Relaxed structures from a DFT study of the aqueous cleavage of the Ga-O bond of Ga(OH)2(H2O)-OZn(OH)(H2O)2 (a cluster model of an oxide of In, Ga, Zn or Sn, such as IGZO or ITO) by H3PO4; 3 further explicit waters

They can include metastable forms and fragments. Learned potentials proposed many of the starting structures.

An intermediate (1 Ga, 18 H, 14 O, 1 P and 1 Zn atoms, singlet), relaxed in B3LYP-D4 in a continuum of water:
35
pbc="F F F"
O 0.614 2.206 -0.466
Zn 1.492 0.263 -0.364
O 1.395 0.351 1.782
O 3.48 1.08 -0.223
O -0.419 -0.614 -0.625
Ga -1.249 -1.457 0.829
O 0.244 -2.179 1.678
O -1.794 1.511 -1.679
O -2.488 -2.746 0.415
O -2.749 1.854 3.244
P -2.065 1.419 1.844
O -2.929 1.888 0.699
O -0.672 2.018 1.907
O -2.022 -0.142 1.922
O 1.832 0.148 -2.462
O 0.242 -2.021 -2.851
O 2.256 -1.741 -0.045
H 0.126 2.291 0.396
H 0.633 0.959 1.988
H 1.105 -0.535 2.09
H 3.687 1.369 0.681
H 3.617 1.865 -0.777
H 0.05 -2.89 2.305
H -2.322 1.697 -0.852
H 2.197 -2.267 -0.858
H -3.363 -2.363 0.257
H -3.68 1.586 3.321
H -2.409 1.553 -2.425
H -0.111 2.161 -1.126
H -0.998 0.05 -1.069
H 1.381 -0.674 -2.787
H -0.105 -1.681 -1.988
H 0.66 -2.87 -2.643
H 1.598 -2.145 0.581
H 2.767 0.056 -2.702

An intermediate (1 Ga, 18 H, 14 O, 1 P and 1 Zn atoms, singlet), relaxed in B3LYP-D4 in a continuum of water:
35
pbc="F F F"
O -1.735 0.338 2.659
Zn -1.481 0.029 0.501
O -0.695 2.182 -2.736
O -0.372 1.87 0.577
O 0.033 -1.247 1.068
Ga 1.638 -0.546 1.72
O 0.968 0.861 2.74
O 0.92 -3.063 -0.811
O 2.696 -1.663 2.721
O 3.664 0.656 -1.965
P 2.248 0.429 -1.222
O 1.567 1.78 -1.276
O 1.498 -0.692 -1.914
O 2.64 0.04 0.237
O -2.926 -1.579 0.599
O -3.21 1.259 0.113
O -1.162 -0.242 -1.561
H -0.824 0.567 2.967
H 1.206 -2.243 -1.293
H -0.541 2.142 -3.692
H 0.14 1.836 1.417
H 0.327 1.9 -0.13
H 1.584 1.216 3.397
H 0.281 -3.491 -1.399
H 0.206 -1.967 0.42
H 3.264 -2.212 2.161
H 4.19 -0.155 -2.06
H 0.199 2.086 -2.321
H -2.282 1.11 2.873
H -2.549 -2.372 1.014
H -3.224 -1.873 -0.277
H -2.974 2.09 -0.33
H -3.88 0.848 -0.457
H -0.217 -0.518 -1.701
H -1.198 0.625 -2.037

An intermediate (1 Ga, 18 H, 14 O, 1 P and 1 Zn atoms, singlet), relaxed in B3LYP-D4 in a continuum of water:
35
pbc="F F F"
O -2.277 1.394 2.256
Zn -1.079 1.357 0.77
O 0.685 2.293 0.778
O -1.857 1.508 -1.037
O -0.297 -0.69 1.025
Ga 1.612 -0.853 1.537
O 1.947 0.69 2.485
O -0.641 -2.014 -1.116
O 1.891 -2.508 2.241
O 3.769 -0.107 -2.133
P 2.301 -0.064 -1.464
O 1.997 1.414 -1.322
O 1.343 -0.856 -2.319
O 2.503 -0.748 -0.074
O -0.054 2.382 -2.759
O -1.877 -1.084 2.957
O -2.958 -0.774 -1.832
H -1.985 2.027 2.928
H 1.203 1.886 1.529
H 1.203 2.016 -0.041
H -2.298 0.677 -1.381
H -1.209 1.816 -1.739
H 1.627 0.647 3.4
H 0.139 -1.629 -1.633
H -3.129 -0.831 -2.784
H 1.598 -2.564 3.163
H 4.065 -1.005 -2.359
H -0.487 -2.968 -1.04
H -2.167 -0.122 2.825
H -0.49 -1.271 0.189
H -0.088 1.948 -3.625
H -2.656 -1.629 2.768
H -0.923 -1.011 1.792
H -2.172 -1.351 -1.671
H 0.76 2.022 -2.316

An intermediate (1 Ga, 18 H, 14 O, 1 P and 1 Zn atoms, singlet), relaxed in B3LYP-D4 in a continuum of water:
35
pbc="F F F"
O 0.93 -0.872 -3.459
Zn 0.155 -0.518 -1.518
O 1.309 -1.986 -0.552
O -1.304 -2.039 -1.778
O -0.894 -0.133 0.541
Ga 0.419 0.196 2.081
O 0.593 -1.763 1.941
O -0.089 0.181 3.869
O 2.164 0.578 1.469
O 0.303 3.34 -0.358
P -0.805 2.996 0.808
O -1.311 4.284 1.381
O -1.828 2.152 0.036
O -0.076 2.123 1.85
O -1.192 0.941 -2.258
O 1.56 0.95 -1.067
O -1.643 -2.693 0.881
H 1.849 -0.58 -3.58
H 2.259 -1.818 -0.646
H 1.125 -1.975 0.446
H -2.141 -1.7 -2.134
H 1.135 -2.144 2.647
H -1.529 -2.432 -0.901
H -0.319 1.078 4.151
H -1.455 0.707 0.371
H 2.715 -0.215 1.543
H 0.972 3.981 -0.067
H -1.47 -0.92 0.697
H 0.917 -1.802 -3.737
H -0.781 1.52 -2.919
H -1.463 1.535 -1.503
H 1.133 1.833 -0.999
H 1.908 0.796 -0.134
H -2.326 -3.048 1.467
H -0.819 -2.555 1.43

The products' complex (1 Ga, 18 H, 14 O, 1 P and 1 Zn atoms, singlet), relaxed in B3LYP-D4 in a continuum of water:
35
pbc="F F F"
O -1.066 1.153 -0.148
Zn -1.375 -0.87 -0.611
O -1.119 -0.575 -2.677
O -1.914 -1.198 1.451
O 0.543 -1.624 -0.319
Ga 1.336 0.364 2.541
O -0.48 0.809 2.444
O 1.337 -1.466 2.222
O -3.502 -0.467 -0.936
O 3.804 2.104 -0.601
P 2.408 1.33 -0.334
O 1.281 2.151 -0.943
O 2.598 -0.04 -0.93
O 2.276 1.309 1.218
O 0.489 1.414 -3.388
O 2.116 0.776 4.158
O -1.966 -2.927 -1.043
H -0.225 1.536 -0.52
H -0.516 0.175 -2.958
H -0.785 -1.366 -3.128
H -1.426 -0.515 1.991
H -1.608 -2.058 1.777
H -0.776 1.389 3.161
H 0.778 -1.674 0.65
H -1.399 -3.58 -0.602
H -3.952 -0.186 -0.123
H 3.793 3.033 -0.317
H 2.228 -1.842 2.284
H -0.92 1.195 0.833
H 1.273 -1.048 -0.678
H 0.012 2.156 -3.79
H 2.459 1.682 4.168
H -3.652 0.253 -1.57
H -2.871 -3.146 -0.769
H 0.823 1.753 -2.512

The reactants' complex (1 Ga, 18 H, 14 O, 1 P and 1 Zn atoms, singlet), relaxed in B3LYP-D4 in a continuum of water:
35
pbc="F F F"
O 2.146 -0.98 0.815
Zn 1.045 0.879 0.966
O 2.362 1.334 2.601
O -0.327 -0.218 2.215
O -0.154 0.629 -0.687
Ga 0.437 -0.443 -2.097
O 1.907 0.512 -2.686
O -0.984 -0.843 -3.223
O 0.811 -2.064 -1.215
O -2.974 -1.758 -1.706
P -2.692 -1.942 -0.143
O -2.3 -0.593 0.447
O -1.428 -2.919 -0.045
O -3.865 -2.632 0.465
O -2.647 2.001 1.265
O -0.028 2.645 1.515
O 2.436 1.835 -0.373
H 1.736 -1.521 0.082
H 2.715 0.55 3.053
H 1.942 1.865 3.297
H -1.106 -0.475 1.65
H 0.063 -1.053 2.517
H 2.58 -0.035 -3.118
H -1.257 -0.087 -3.765
H -0.578 -2.594 -0.475
H 1.194 -2.756 -1.774
H -2.228 -1.376 -2.267
H -1.012 0.27 -0.36
H 3.066 -0.835 0.545
H -2.659 1.073 0.93
H -3.117 2.518 0.594
H -1.003 2.47 1.401
H 0.172 3.392 0.93
H 3.361 1.766 -0.092
H 2.385 1.385 -1.262
